Simulation summary

Si2CGe [#156]; PBE+D3(BJ); density of states N(E) averaged over approximately E_F ± 0.2 eV: 0.179 states/eV per atom
ordered Hf0.8Ti0.2N [#139], ε_biax = -0.5% in the (001) plane; DFT (r2SCAN); density of states N(E) averaged over approximately E_F ± 0.2 eV: 0.331 states/eV per atom; E_strained − E_unstrained: 1.222 meV/atom; average in-plane stress (tensile positive): -3.492 GPa